B1 Nb1 V1 (Cmcm) | DFT-r2SCAN | computed band gap: 0.00 eV
Co3 Mo2 Si1 (P6$_3$/mmc) | DFT-r2SCAN | density: 9.23 g/cm³ | cohesive energy: 5.20 eV/atom | states at Fermi level: 1.00 per eV per atom
Li2 Mg1 Pb5 (C2/m) | DFT-r2SCAN | density: 8.33 g/cm³ | energy above competing phases: 61 meV/atom | cohesive energy: 2.50 eV/atom | states at Fermi level: 0.37 per eV per atom
Cd1 F6 Np1 (Fm$\bar{3}$m) | DFT-r2SCAN | energy of formation: -3.38 eV per atom